Q: What does DFT-PBE give for Ba2SnPbO6 (Fm-3m) (+2% biaxial strain in the (001) plane)?
A: The density is 7.247 g/cc, the avg. NN distance rNN is 2.288 Å, the minimum distance from Ba to its nearest neighbors is 3.030 Å, the longest Ba–X distance (X = first-shell neighbor) is 3.075 Å and the strain perpendicular to the (001) plane is -1.019 %.